DFT results

Compound & Symmetry & Case & Theory & Remark & Result \\
\hline
AlN & P63mc & ordered alloy with Sb on 1 of 8 N sites, wurtzite structure, neutral Al8N7Sb cell of symmetry P3m1, in tension along [0001], other stresses relaxed & DFT (r2SCAN) & - & shortest Al-N distance (among the unstrained crystal's neighbours, at the highest stress) 1.91 Å; longest Al-N distance (among the unstrained crystal's neighbours, at the highest stress) 2.46 Å; shortest Al-Sb distance (among the unstrained crystal's neighbours, at the highest stress) 2.41 Å; longest Al-Sb distance (among the unstrained crystal's neighbours, at the highest stress) 2.54 Å \\
gas-phase reaction Co(tmeda)Cl2 → CoCl2 + tmeda & - & tmeda: tetramethylethylenediamine & optB88-vdW//PBE0-D3(BJ) & not checked against measurements & reaction enthalpy at 298 K 193.3 kJ/mol \\